Relaxed structures from a DFT study of perovskite SrZrO3 with 1 Zr for Sr and 1 Sr vacancy in 8 formula units; lowest arrangement found, stress-free

They can include metastable forms, forms that only their symmetry keeps from distorting, and reference structures, such as a clean host or a free molecule. Many lattices were held, and may come from another functional. Learned potentials proposed many of the starting structures, and made any amorphous part.

A crystal, started in the perovskite structure (Sr2Zr3O8), loosely relaxed in PBEsol with the lattice free:
{"group": "Pmm2", "cell": {"a": 8.093, "b": 8.121, "c": 8.158}, "sites": [["O", "2e", 0.2415, 0, 0.7893], ["O", "2e", 0.3196, 0, 0.2277], ["O", "2f", 0.231, 0.5, 0.3067], ["O", "2f", 0.2624, 0.5, 0.6973], ["O", "2g", 0, 0.2225, 0.3107], ["O", "2g", 0, 0.265, 0.6992], ["O", "2h", 0.5, 0.2509, 0.8056], ["O", "2h", 0.5, 0.2894, 0.2284], ["O", "4i", 0.224, 0.2994, 0.0005], ["O", "4i", 0.3197, 0.1832, 0.4993], ["Sr", "1a", 0, 0, 0.5239], ["Sr", "1b", 0, 0.5, 0.5023], ["Sr", "1b", 0, 0.5, 0.9484], ["Sr", "1c", 0.5, 0, 0.9804], ["Sr", "1d", 0.5, 0.5, 0.4795], ["Sr", "1d", 0.5, 0.5, 0.9898], ["Zr", "1c", 0.5, 0, 0.4234], ["Zr", "4i", 0.2444, 0.253, 0.2406], ["Zr", "4i", 0.2552, 0.244, 0.7453]]}

A crystal, started in the perovskite structure (Sr2Zr3O8), loosely relaxed in PBEsol with the lattice free:
{"group": "Pm", "cell": {"a": 8.112, "b": 8.086, "c": 8.119, "beta": 91.24}, "sites": [["O", "1a", 0.2055, 0, 0.7147], ["O", "1a", 0.2788, 0, 0.2545], ["O", "1a", 0.7314, 0, 0.172], ["O", "1a", 0.81, 0, 0.7792], ["O", "1b", 0.1619, 0.5, 0.1735], ["O", "1b", 0.2668, 0.5, 0.8193], ["O", "1b", 0.6998, 0.5, 0.7179], ["O", "1b", 0.7691, 0.5, 0.29], ["O", "2c", 0.003, 0.204, 0.2871], ["O", "2c", 0.0077, 0.3211, 0.7373], ["O", "2c", 0.2135, 0.2188, 0.9936], ["O", "2c", 0.2736, 0.3143, 0.4962], ["O", "2c", 0.5014, 0.29, 0.2101], ["O", "2c", 0.5079, 0.2272, 0.8076], ["O", "2c", 0.7471, 0.2267, 0.4988], ["O", "2c", 0.8301, 0.3222, 0.9986], ["Sr", "1a", 0.0044, 0, 0.016], ["Sr", "1a", 0.4727, 0, 0.016], ["Sr", "1a", 0.9795, 0, 0.5053], ["Sr", "1b", 0.0087, 0.5, 0.484], ["Sr", "1b", 0.5233, 0.5, 0.4709], ["Sr", "1b", 0.5265, 0.5, 0.984], ["Zr", "1b", 0.0275, 0.5, 0.9453], ["Zr", "2c", 0.2492, 0.2497, 0.2461], ["Zr", "2c", 0.2626, 0.2471, 0.7412], ["Zr", "2c", 0.7529, 0.2492, 0.7463], ["Zr", "2c", 0.7567, 0.2493, 0.2433]]}

A crystal, started in the perovskite structure (Sr2Zr3O8), relaxed in PBEsol with the lattice free:
{"group": "Pmm2", "cell": {"a": 8.049, "b": 8.133, "c": 8.186}, "sites": [["O", "2e", 0.1754, 0, 0.2623], ["O", "2e", 0.2906, 0, 0.7184], ["O", "2f", 0.2251, 0.5, 0.7925], ["O", "2f", 0.2762, 0.5, 0.1839], ["O", "2g", 0, 0.2388, 0.6971], ["O", "2g", 0, 0.3047, 0.2769], ["O", "2h", 0.5, 0.1965, 0.21], ["O", "2h", 0.5, 0.2618, 0.8157], ["O", "4i", 0.1791, 0.1875, 0.9981], ["O", "4i", 0.2772, 0.2559, 0.4952], ["Sr", "1a", 0, 0, 0.51], ["Sr", "1b", 0, 0.5, 0.0147], ["Sr", "1b", 0, 0.5, 0.5197], ["Sr", "1c", 0.5, 0, 0.4903], ["Sr", "1c", 0.5, 0, 0.9758], ["Sr", "1d", 0.5, 0.5, 0.9828], ["Zr", "1a", 0, 0, 0.0662], ["Zr", "4i", 0.2502, 0.2482, 0.7486], ["Zr", "4i", 0.2526, 0.2571, 0.2516]]}

A crystal, started in the perovskite structure (Sr2Zr3O8), relaxed in r2SCAN+rVV10 with the lattice free:
{"group": "Pmm2", "cell": {"a": 8.062, "b": 8.147, "c": 8.214}, "sites": [["O", "2e", 0.1767, 0, 0.2627], ["O", "2e", 0.2881, 0, 0.7162], ["O", "2f", 0.2254, 0.5, 0.7933], ["O", "2f", 0.2761, 0.5, 0.184], ["O", "2g", 0, 0.2392, 0.6975], ["O", "2g", 0, 0.3034, 0.2769], ["O", "2h", 0.5, 0.1969, 0.21], ["O", "2h", 0.5, 0.2609, 0.815], ["O", "4i", 0.1799, 0.1875, 0.9981], ["O", "4i", 0.2778, 0.2585, 0.4953], ["Sr", "1a", 0, 0, 0.5104], ["Sr", "1b", 0, 0.5, 0.0141], ["Sr", "1b", 0, 0.5, 0.5191], ["Sr", "1c", 0.5, 0, 0.4897], ["Sr", "1c", 0.5, 0, 0.9767], ["Sr", "1d", 0.5, 0.5, 0.983], ["Zr", "1a", 0, 0, 0.0658], ["Zr", "4i", 0.2502, 0.2485, 0.7484], ["Zr", "4i", 0.2529, 0.2575, 0.2523]]}

A crystal, started in the perovskite structure (Sr2Zr3O8), relaxed in LDA with the lattice free:
{"group": "Pmm2", "cell": {"a": 7.987, "b": 8.07, "c": 8.12}, "sites": [["O", "2e", 0.1749, 0, 0.2621], ["O", "2e", 0.2933, 0, 0.7198], ["O", "2f", 0.2238, 0.5, 0.793], ["O", "2f", 0.2761, 0.5, 0.1827], ["O", "2g", 0, 0.2378, 0.6962], ["O", "2g", 0, 0.3058, 0.2777], ["O", "2h", 0.5, 0.1953, 0.2092], ["O", "2h", 0.5, 0.2628, 0.8174], ["O", "4i", 0.1787, 0.1879, 0.9981], ["O", "4i", 0.2779, 0.2542, 0.4953], ["Sr", "1a", 0, 0, 0.5095], ["Sr", "1b", 0, 0.5, 0.0153], ["Sr", "1b", 0, 0.5, 0.5205], ["Sr", "1c", 0.5, 0, 0.4894], ["Sr", "1c", 0.5, 0, 0.9746], ["Sr", "1d", 0.5, 0.5, 0.9837], ["Zr", "1a", 0, 0, 0.0651], ["Zr", "4i", 0.2505, 0.2483, 0.7487], ["Zr", "4i", 0.2527, 0.2568, 0.2509]]}

A crystal, started in the perovskite structure (Sr2Zr3O8), loosely relaxed in PBEsol with the lattice free:
{"group": "Pmm2", "cell": {"a": 8.056, "b": 8.141, "c": 8.14}, "sites": [["O", "2e", 0.2303, 0, 0.6885], ["O", "2e", 0.2834, 0, 0.27], ["O", "2f", 0.2272, 0.5, 0.2022], ["O", "2f", 0.3171, 0.5, 0.7708], ["O", "2g", 0, 0.2428, 0.2864], ["O", "2g", 0, 0.3167, 0.7186], ["O", "2h", 0.5, 0.2122, 0.7713], ["O", "2h", 0.5, 0.262, 0.1888], ["O", "4i", 0.2106, 0.218, 0.9951], ["O", "4i", 0.3197, 0.3168, 0.4992], ["Sr", "1a", 0, 0, 0.0689], ["Sr", "1b", 0, 0.5, 0.4784], ["Sr", "1b", 0, 0.5, 0.9946], ["Sr", "1c", 0.5, 0, 0.0188], ["Sr", "1c", 0.5, 0, 0.5201], ["Sr", "1d", 0.5, 0.5, 0.0124], ["Zr", "1d", 0.5, 0.5, 0.585], ["Zr", "4i", 0.2414, 0.2394, 0.7505], ["Zr", "4i", 0.2556, 0.2537, 0.2589]]}

A crystal, started in the perovskite structure (Sr2Zr3O8), loosely relaxed in PBEsol with the lattice free:
{"group": "Pmm2", "cell": {"a": 8.011, "b": 8.238, "c": 8.11}, "sites": [["O", "2e", 0.2566, 0, 0.2361], ["O", "2e", 0.2983, 0, 0.7755], ["O", "2f", 0.1804, 0.5, 0.7233], ["O", "2f", 0.2794, 0.5, 0.2829], ["O", "2g", 0, 0.2129, 0.6946], ["O", "2g", 0, 0.2566, 0.3032], ["O", "2h", 0.5, 0.2417, 0.1759], ["O", "2h", 0.5, 0.302, 0.7836], ["O", "4i", 0.1827, 0.3203, 0.9919], ["O", "4i", 0.2968, 0.2356, 0.4958], ["Sr", "1a", 0, 0, 0.4698], ["Sr", "1b", 0, 0.5, 0.4816], ["Sr", "1c", 0.5, 0, 0.0061], ["Sr", "1c", 0.5, 0, 0.4745], ["Sr", "1d", 0.5, 0.5, 0.011], ["Sr", "1d", 0.5, 0.5, 0.5068], ["Zr", "1b", 0, 0.5, 0.9178], ["Zr", "4i", 0.245, 0.2543, 0.2364], ["Zr", "4i", 0.2484, 0.2419, 0.7432]]}

A crystal, started in the perovskite structure (Sr2Zr3O8), loosely relaxed in PBEsol with the lattice free:
{"group": "Pm", "cell": {"a": 8.056, "b": 8.181, "c": 8.113, "beta": 90.39}, "sites": [["O", "1a", 0.3078, 0, 0.6992], ["O", "1a", 0.3303, 0, 0.2705], ["O", "1a", 0.7249, 0, 0.1986], ["O", "1a", 0.7618, 0, 0.7833], ["O", "1b", 0.2233, 0.5, 0.2752], ["O", "1b", 0.2566, 0.5, 0.7166], ["O", "1b", 0.7406, 0.5, 0.6846], ["O", "1b", 0.7624, 0.5, 0.3105], ["O", "2c", 0.0009, 0.2414, 0.6769], ["O", "2c", 0.2162, 0.1956, 0.99], ["O", "2c", 0.3203, 0.2331, 0.4886], ["O", "2c", 0.4969, 0.2959, 0.1939], ["O", "2c", 0.5004, 0.2601, 0.7952], ["O", "2c", 0.6694, 0.1768, 0.4918], ["O", "2c", 0.7826, 0.2793, 0.9927], ["O", "2c", 0.9991, 0.2118, 0.2871], ["Sr", "1a", 0.4888, 0, 0.9877], ["Sr", "1a", 0.9507, 0, 0.4971], ["Sr", "1a", 0.9727, 0, 0.0107], ["Sr", "1b", 0.003, 0.5, 0.4982], ["Sr", "1b", 0.4942, 0.5, 0.4793], ["Sr", "1b", 0.5365, 0.5, 0.9769], ["Zr", "1a", 0.4581, 0, 0.4891], ["Zr", "2c", 0.2467, 0.2541, 0.2368], ["Zr", "2c", 0.2483, 0.2514, 0.7442], ["Zr", "2c", 0.7436, 0.2536, 0.2399], ["Zr", "2c", 0.7481, 0.2512, 0.7443]]}
